DFT results

SiO2(101) (α-cristobalite, 4.9 single silanols/nm²), those unreacted O-H bonds that were held in place (3 per cell) around the step O-HfCl3* + O → O-HfOCl2* + Cl (earlier: HfCl4 binds at O-H and loses Cl as HCl), A_cell = 1.6 nm² by finite-field PBEsol (remark: not checked against measurements; each bond is taken as a local mode) -> summed infrared intensity of their stretches (before the step, field normal to the surface) 153 km/mol